We ran MVS on Ga5AlN3As3 in P3m1 and found that its density of states within about 0.4 eV of the Fermi energy is 0.075 states/eV per atom.